Simulation summary

Calculations on tantalum occupying one tungsten site in a single layer of 2H-WSe2 in vacuum with both in-plane lattice constants expanded by 4% with HSE06 hybrid DFT yield a favored charge state with the Fermi energy at the gap centre of -1 e, an upper limit of the stable charge-state range of 0.00 e and a most negative stable charge state of -1 e.